| Formula | Symmetry | Case | Theory | Remark | Result |
|---|---|---|---|---|---|
| Ba₃SSe₂ | P-6m2, No. 187 | neutral missing barium atom (site 2 of 4), 36-atom cell | DFT (PBE) | doubtful: the moment doesn't fit the electron count, so bands are partly filled on this k-mesh | net spin magnetic moment per cell 1.806 μB; largest local magnetic moment (spin contribution) 0.128 μB |
| SnSi3C4 | P-43m | Al substituting for Sn, 1 in 8 | DFT (LDA) | doubtful | net spin magnetic moment per cell 0.953 μB |
| lithium zinc chloride | I4₁/amd, No. 141 | chlorine-site tellurium, 1 in 16 | DFT (PBE) | doubtful | net spin magnetic moment per cell 0.357 μB; largest local magnetic moment (spin contribution) 0.086 μB |
| M-YTaO4 | C2/c | Ti substituting for Y, 25% Ti | DFT (r2SCAN) | - | net spin magnetic moment per cell 1 μB; largest local magnetic moment (spin contribution) 0.903 μB |
| HfZrO4 | P-4m2 | neutral Hf vacancy, 24-atom cell | PW91 | - | net spin magnetic moment per cell 4 μB; largest local magnetic moment (spin contribution) 0.752 μB |
| LiH₂N | C2, No. 5 | neutral missing nitrogen atom, 32-atom cell | DFT (r2SCAN) | - | net spin magnetic moment per cell 1 μB; largest local magnetic moment (spin contribution) 0.073 μB |
| TiCoSb | R3m | Fe substituting for Co, under -2% of biaxial strain in the (111) plane (on the ordered crystal's own axes), 25% Fe | RPBE | doubtful: the moment doesn't fit the electron count, so bands are partly filled on this k-mesh | net spin magnetic moment per cell 0.612 μB; largest local magnetic moment (spin contribution) 0.569 μB |
| alpha-HFeO₂ | - | neutral missing iron atom, 32-atom cell | DFT (PBEsol) | - | net spin magnetic moment per cell 3.903 μB; largest local magnetic moment (spin contribution) 3.550 μB |
| zinc(II) iodide | - | iodine-site selenium in a sheet, 1 in 24 | DFT (r2SCAN) | - | net spin magnetic moment per cell 1 μB; largest local magnetic moment (spin contribution) 0.418 μB |
| K₂MnTe₂ | Ibam, No. 72 | tellurium-site antimony, 25% Sb | revTPSS | - | net spin magnetic moment per cell 9 μB; largest local magnetic moment (spin contribution) 4.057 μB |
| NaBH4 | P42/nmc | neutral H vacancy, 24-atom cell | DFT (PBEsol) | - | net spin magnetic moment per cell 1 μB; largest local magnetic moment (spin contribution) 0.093 μB |
| ordered Sn₀.₇₅Ge₀.₂₅O₂ | Immm, No. 71 | neutral missing tin atom (site 1 of 2), 24-atom cell | DFT (LDA) | - | net spin magnetic moment per cell 3.929 μB; largest local magnetic moment (spin contribution) 0.506 μB |
| YScSi₂O₇ | C2, No. 5 | silicon-site gallium, 1 in 6 | DFT (r2SCAN) | - | net spin magnetic moment per cell 1 μB; largest local magnetic moment (spin contribution) 0.607 μB |
| tungstenite (tungsten(IV) sulfide) | P6₃/mmc, No. 194 | sulfur-site antimony, under +2.4% of biaxial strain in the (0001) plane, 1 in 16 | hybrid DFT (HSE06) | doubtful | net spin magnetic moment per cell 0.500 μB; largest local magnetic moment (spin contribution) 0.090 μB |
| CoZn₃O₄ | Pm, No. 6 | zinc-site magnesium (site 3 of 3), 1 in 12 | DFT (PBE) | - | net spin magnetic moment per cell 0.000 μB; largest local magnetic moment (spin contribution) 2.448 μB |
| ordered W₀.₅Mo₀.₅S₀.₅Te₁.₅ | P-3m1, No. 164 | neutral missing tungsten atom, 36-atom cell | r2SCAN+rVV10 | doubtful | net spin magnetic moment per cell 0.500 μB; largest local magnetic moment (spin contribution) 0.046 μB |